wurtzite AlN with Ca on 2.08% of the cation sites and O on 2.08% of the anion sites, stress-free, one quasi-random Al47CaN47O cell | LDA (remark: not checked against measurements) | a-axis lattice parameter: 3.101 angstrom | unit-cell parameter c: 4.952 angstrom